DFT results

Formula & Symmetry & Functional & Net magnetic moment [μB per atom] \\
\hline
trigonal BaGeTeO6 & P312 & r2SCAN & 0.00 \\